DFT-PBEsol predicts that monoclinic Al3 Ga2 P5 [Cm] has an atomic volume of 20 Å^3/atom.
MACE-MPA-0 (machine-learned potential) predicts that tetragonal Ba2 La4 O2 Sb3 [I4/mmm] has an atomic volume of 31 Å^3/atom.
MACE-MPA-0 (machine-learned potential) gives Co2Cu4AgAl [Pmm2] an atomic volume of 13 Å^3/atom.
EAM (force field) predicts that tetragonal Al1 Cu1 Ni2 [I-4m2] has an atomic volume of 12 Å^3/atom.